First-principles data

r2SCAN gives the (0001) surface of Nb2SiSe2 [P63/mmc] a surface energy per unit area of 0.06 J/m^2.